First-principles data

Ca6WH12 [R-3, rhombohedral] | HSE06 hybrid DFT | calculated least direct gap 1.30 eV